Computed values

With HSE06, we obtain for tetragonal AlSc4AgSe8 in P-42m a volume per atom of 29.4 A^3/atom. With PET-OMat-S (machine-learned potential), we obtain for orthorhombic Sn4Ga2Pd2SrBa in Amm2 a volume per atom of 25.5 A^3/atom.